At the PBEsol level, ScAsSe (space group P4/nmm) shows a calculated bandgap of 0.00 eV.
According to r2SCAN, TaHf2GaO8 (space group I-42m) has a magnetization M of 0.00 μB per atom.
According to r2SCAN, AlAsO4 (space group I-4) has a G of 19 GPa and a Young's modulus of elasticity of 45 GPa.
At the HSE06 level, AlBO3 (space group C2/m) (temperature: 300, grain: 20) shows a κL along c at room temperature (HSE06, phonon BTE) of 57.26 W m⁻¹ K⁻¹.
According to r2SCAN, MoB4 (space group Immm) has a magnetization M of 0.00 μB per atom.
At the r2SCAN level, CdPd5S (space group P4/mmm) shows an E_f of -0.33 eV per atom.
According to r2SCAN, CoFe2P6 (space group P2/m) has a volume of 12.7 Å^3/atom.
At the r2SCAN's bands fitted to HSE06's (with spin-orbit coupling) level, cubic Sc2O3 (space group Ia-3) (temperature: 900, bands: hse06, carriers: electrons, doping: 19) shows a HSE06+SOC band gap of the bands used of 5.70 eV.
At the r2SCAN's bands fitted to HSE06's (with spin-orbit coupling) level, RhPt3NaCs2Te6 (space group R-3m) (temperature: 300, bands: hse06, carriers: holes, doping: 19) shows a HSE06+SOC band gap of the bands used of 1.02 eV.
At the r2SCAN level, Sn2Cu3Si3P6 (space group I-43m) shows a magnetization M of 0.00 μB per atom.
At the Meep, on r2SCAN with the gap of HSE06 level, SnTl2Cl6 (space group Fm-3m) shows a wire grid polarizer contrast ratio at 193 nm of 19.7 dB and a transmittance of the wire-grid polariser at a wavelength of 193 nm of 14 %.
According to G0W0 with spin-orbit coupling, TaPbBaKO6 (space group F-43m) has a calculated bandgap of 3.53 eV.
At the r2SCAN+rVV10 level, Sb3AsS6 (space group Pmc21) shows a G of 17 GPa and a Young's modulus of elasticity of 41 GPa.
At the HSE06 level, SrZrN2 (space group R-3m) shows a calculated bandgap of 1.16 eV.
According to phonons at Γ and the response to a field (r2SCAN), SiTe2 (space group Fdd2) (temperature: 900, bands: hse06, carriers: electrons, doping: 19) has a relative permittivity εr (static, AMSET input) of 8.4 and an effective polar-optical-phonon (POP) energy of 19 meV.
At the r2SCAN level, the (110) surface of MnGe3O8 (space group Immm) shows a surface energy γ of 1.25 J/m2.